First-principles data

We ran HSE06@PBE on a sheet of PbTe (lattice fixed to that of SnTe) and found that its E_vac − E_CBM is 2.93 eV.
We ran DFT (PBEsol) on a sheet of WMoTe4 (+1.5% uniaxial strain in its plane, at right angles to a shortest lattice vector) and found that its E_vac − E_CBM is 3.73 eV.
We ran DFT (PBE) on a sheet of TlGaTe2 (+1.5% uniaxial strain in its plane, at right angles to a shortest lattice vector, other dimensions held) (remark: doubtful) and found that its E_vac − E_CBM is 4.09 eV.
When a sheet of Sb2Se3 is calculated with HSE06@PBE, the E_vac − E_CBM is 4.79 eV.